Computed values

DFT-HSE06 gives an O dangling bond (backed by one Si) with added F near the interface of SiO2 on the polar faces of 4H-SiC (3.3 Å into the amorphous SiO2 from interface 1, the Si face, (0001), of 4H-SiC against SiO2) (remark: one site in one model; the site was built around H, so may be tight; a lower structure may be missing; the passivant doesn't stay bonded at the defect; the defect moves or rebonds away from this site; its depth differs with its charge; not checked against measurements) a binding energy (positive if bound) relative to interstitial F 3.2 Å into the amorphous SiO2 (Fermi level at the VBM of 4H-SiC) of 5.44 eV, a binding energy (positive if bound) relative to interstitial F 3.2 Å into the amorphous SiO2 (Fermi level at mid-gap of 4H-SiC) of 2.43 eV and a binding energy (positive if bound) relative to interstitial F 3.2 Å into the amorphous SiO2 (Fermi level at the CBM of 4H-SiC) of 1.05 eV.